gas-phase formation of SiH₃Cl and SiH₃CH₃ from SiH₂ClCH₃ and SiH₄ via ligand exchange; transition-state theory with Eckart tunneling on r²SCAN-D4//ωB97X-D3(BJ) (remark: not checked against measurements); log₁₀ of the rate coefficient in cm³ molecule⁻¹ s⁻¹ at 100 °C in the high-pressure limit: -50.5; log₁₀ of the rate coefficient in cm³ molecule⁻¹ s⁻¹ at 200 °C in the high-pressure limit: -42.7; log₁₀ of the rate coefficient in cm³ molecule⁻¹ s⁻¹ at 300 °C in the high-pressure limit: -37.6; log₁₀ of the rate coefficient in cm³ molecule⁻¹ s⁻¹ at 400 °C in the high-pressure limit: -34.0
gas-phase oxidative addition of H₂O to Pt(CH₃)₂(CO) to form PtH(CH₃)₂(OH)(CO); transition-state theory with Eckart tunneling on PBE0-D3(BJ)//ωB97X-D3(BJ) (remark: the same calculation in ωB97M-V missed its lab check on rates; may be far slower at low pressure); log₁₀ of the rate coefficient in cm³ molecule⁻¹ s⁻¹ at 100 °C in the high-pressure limit: -29.0; log₁₀ of the rate coefficient in cm³ molecule⁻¹ s⁻¹ at 200 °C in the high-pressure limit: -25.7; log₁₀ of the rate coefficient in cm³ molecule⁻¹ s⁻¹ at 300 °C in the high-pressure limit: -23.5; log₁₀ of the rate coefficient in cm³ molecule⁻¹ s⁻¹ at 400 °C in the high-pressure limit: -21.9
the gas-phase abstraction ScBr3 + CH3 → ScBr2 + CH3Br; transition-state theory with Eckart tunneling on CCSD(T)//ωB97X-D3(BJ) (remark: not checked against measurements; in ωB97M-V at 300 °C it's limited by the products' separation, so only an upper bound; its basis overbinds saddles with such heavy atoms, so the barrier is probably too low); log₁₀ of the rate coefficient in cm³ molecule⁻¹ s⁻¹ at 100 °C in the high-pressure limit: -31.1; log₁₀ of the rate coefficient in cm³ molecule⁻¹ s⁻¹ at 200 °C in the high-pressure limit: -26.5; log₁₀ of the rate coefficient in cm³ molecule⁻¹ s⁻¹ at 300 °C in the high-pressure limit: -23.5; log₁₀ of the rate coefficient in cm³ molecule⁻¹ s⁻¹ at 400 °C in the high-pressure limit: -21.4
gas-phase Mo(N(CH₃)₂)4 + N₂H₄ → Mo(N(CH₃)₂)3(NH₂NH) + HN(CH₃)₂; transition-state theory with Eckart tunneling on PBE0-D3(BJ)//ωB97X-D3(BJ) (remark: the same calculation in ωB97M-V missed its lab check on rates); log₁₀ of the rate coefficient in cm³ molecule⁻¹ s⁻¹ at 100 °C in the high-pressure limit: -21.1; log₁₀ of the rate coefficient in cm³ molecule⁻¹ s⁻¹ at 200 °C in the high-pressure limit: -19.8; log₁₀ of the rate coefficient in cm³ molecule⁻¹ s⁻¹ at 300 °C in the high-pressure limit: -18.9; log₁₀ of the rate coefficient in cm³ molecule⁻¹ s⁻¹ at 400 °C in the high-pressure limit: -18.2
gas-phase conversion of GeCl₄ to GeCl₃OC(CH₃)(O) via protonolysis by CH₃C(O)OH with release of HCl; transition-state theory with Eckart tunneling on PW6B95-D3(BJ)//ωB97X-D3(BJ) (remark: the same calculation in ωB97M-V missed its lab check on rates); log₁₀ of the rate coefficient in cm³ molecule⁻¹ s⁻¹ at 100 °C in the high-pressure limit: -23.8; log₁₀ of the rate coefficient in cm³ molecule⁻¹ s⁻¹ at 200 °C in the high-pressure limit: -21.9; log₁₀ of the rate coefficient in cm³ molecule⁻¹ s⁻¹ at 300 °C in the high-pressure limit: -20.6; log₁₀ of the rate coefficient in cm³ molecule⁻¹ s⁻¹ at 400 °C in the high-pressure limit: -19.6
gas-phase protolysis MgCp2 + CH3OH → Mg(CH3O)Cp + CpH; transition-state theory with Eckart tunneling on r²SCAN-D4//ωB97X-D3(BJ) (remark: the same calculation in ωB97M-V missed its lab check on rates); log₁₀ of the rate coefficient in cm³ molecule⁻¹ s⁻¹ at 100 °C in the high-pressure limit: -14.4; log₁₀ of the rate coefficient in cm³ molecule⁻¹ s⁻¹ at 200 °C in the high-pressure limit: -14.0; log₁₀ of the rate coefficient in cm³ molecule⁻¹ s⁻¹ at 300 °C in the high-pressure limit: -13.9; log₁₀ of the rate coefficient in cm³ molecule⁻¹ s⁻¹ at 400 °C in the high-pressure limit: -13.8
gas-phase conversion of HfCl₄ to Hf(PH₂)Cl₃ via protonolysis by PH₃ with release of HCl; transition-state theory with Eckart tunneling on PW6B95-D3(BJ)//ωB97X-D3(BJ) (remark: the same calculation in ωB97M-V missed its lab check on rates); log₁₀ of the rate coefficient in cm³ molecule⁻¹ s⁻¹ at 100 °C in the high-pressure limit: -33.1; log₁₀ of the rate coefficient in cm³ molecule⁻¹ s⁻¹ at 200 °C in the high-pressure limit: -28.7; log₁₀ of the rate coefficient in cm³ molecule⁻¹ s⁻¹ at 300 °C in the high-pressure limit: -25.8; log₁₀ of the rate coefficient in cm³ molecule⁻¹ s⁻¹ at 400 °C in the high-pressure limit: -23.8
gas-phase protolysis Sc(Me-amd)Cp2 + HCOOH → Sc(Me-amd)(HCOO)Cp + CpH, Me-amd: N,N'-dimethylacetamidinate; transition-state theory with Eckart tunneling on PBE0-D3(BJ)//ωB97X-D3(BJ) (remark: the same calculation in ωB97M-V missed its lab check on rates); log₁₀ of the rate coefficient in cm³ molecule⁻¹ s⁻¹ at 100 °C in the high-pressure limit: -16.8; log₁₀ of the rate coefficient in cm³ molecule⁻¹ s⁻¹ at 200 °C in the high-pressure limit: -16.5; log₁₀ of the rate coefficient in cm³ molecule⁻¹ s⁻¹ at 300 °C in the high-pressure limit: -16.2; log₁₀ of the rate coefficient in cm³ molecule⁻¹ s⁻¹ at 400 °C in the high-pressure limit: -16.0